Formula, System, Functional, Remark, Result
O-vacancy defect near the SiO2–4H-SiC(11-20) interface, "d = 1.7 Å from interface 2 into a-SiO2, local coordination 2 × Si", HISS, one site in one model; the defect moves or rebonds away from this site; the same calculation in HSE06 missed its lab check, transition level above valence band of 4H-SiC (+2/0) 1.39 eV
Si dangling bond back-bonded to three C atoms near the Al2O3/4H-SiC(0001) interface, "d = 0.9 Å into 4H-SiC, interface 1: Al2O3/Si-face 4H-SiC(0001)", HISS, one site in one model; the same calculation in HSE06 failed its lab check, transition level above valence band of 4H-SiC (+1/0) 1.97 eV; transition level above valence band of 4H-SiC (0/-1) 3.01 eV